First-principles data

Ag12In3Au [Fmm2]; r2SCAN; volumetric mass density 10.55 g cm⁻³; average distance from each atom to its closest neighbor 2.919 Å; a 9.607 Å; lattice constant b 11.88 Å; unit-cell parameter c 10.12 Å; mean In–neighbor distance (12 nearest neighbors) 2.953 Å